DFT results

TiTaAl6 [C2/m] by GGA-PBEsol → volume 16 Å³/atom
LaPdAs [I41md] by GGA-PBEsol → density of states within about 0.2 eV of the Fermi level 0.477 states/eV per atom, shear modulus (Hill average) 37.04 GPa, Young's modulus (Hill average) 99.45 GPa, elastic constant C11 151.9 GPa, elastic constant C12 75.45 GPa, elastic constant C13 76.91 GPa
HfZrZn [P63/mmc] by r²SCAN → volume 20 Å³/atom
Mg4TaNbN6 [Cm], at 2.5 GPa by r²SCAN → volume 12 Å³/atom